DFT results

compound  symmetry  functional  remark  result
gadolinium pyrogermanate  C2/m  HSE06  -  formation energy from the elements -2.7 eV atom⁻¹
TiSn6O8  I-4  r2SCAN+rVV10  with spin-orbit coupling  energy relative to competing phases 85 meV/atom